First-principles data

Crystal, Symmetry, Method, Average distance from B to its 6 nearest neighbors [Å]
Sc2TaB2, C2/c, r²SCAN, 2.369